Simulation summary

Formula  Symmetry  Case  Theory  Result  lab value
N₃S₄Cl  Cmcm  -  r2SCAN+D4  density 1.97 g/cm³; energy above competing phases 415 meV/atom  -
TiTaO4  C2  -  r2SCAN+U  density 6.15 g/cm³; energy above competing phases 29 meV/atom  -
WF₃  P6₃/mcm  ISPIN = 1  r2SCAN+rVV10  density 7.18 g/cm³; cohesive energy 4.48 eV/atom; states at Fermi level 0.947 per eV per atom  -
LaPt2Al3  P6/mmm  -  PBE  density 8.96 g/cm³; cohesive energy 5.24 eV/atom; states at Fermi level 0.55 per eV per atom  -
KCrSe₂  R-3m  -  r2SCAN  density 4.40 g/cm³; energy above competing phases -57 meV/atom; cohesive energy 3.48 eV/atom  -
KAuO₂  Pmmm  -  r2SCAN+rVV10  density 7.24 g/cm³  density = 7.06 g/cm³ (X-ray powder diffraction)
TiCoGe  P-62m  -  PBE  density 7.19 g/cm³; energy above competing phases 12 meV/atom; cohesive energy 5.28 eV/atom; states at Fermi level 0.54 per eV per atom  -
Zr₂SF  P6₃/mmc  -  PBE  density 5.90 g/cm³; energy above competing phases 485 meV/atom; cohesive energy 5.67 eV/atom; states at Fermi level 0.58 per eV per atom  -
Mg₅Ag  R32  -  r2SCAN  density 3.07 g/cm³; energy above competing phases 37 meV/atom; cohesive energy 1.96 eV/atom; states at Fermi level 0.26 per eV per atom  -
Ti6ZnTe  Pm-3  -  r2SCAN  density 5.91 g/cm³; energy above competing phases 44 meV/atom; cohesive energy 4.22 eV/atom; states at Fermi level 1.04 per eV per atom  -
AuCu3-type YPd₃  -  -  PBE  density 9.63 g/cm³; energy above competing phases -163 meV/atom; cohesive energy 4.69 eV/atom; states at Fermi level 0.44 per eV per atom  -
MnOF  Pnma  -  r2SCAN+U  density 3.88 g/cm³; energy above competing phases 111 meV/atom  -
ScRh₃B  Cm  ISPIN = 1  r2SCAN  density 8.90 g/cm³; cohesive energy 6.06 eV/atom; states at Fermi level 0.67 per eV per atom  -
KFeTiO₄  Pc  -  r2SCAN+U  density 2.68 g/cm³  -
olivine LiCoPO₄  -  -  r2SCAN+U  density 3.77 g/cm³; energy above competing phases -4 meV/atom  -
Fe₂AlO₄  Imma  -  r2SCAN+U  density 4.70 g/cm³; energy above competing phases 56 meV/atom  -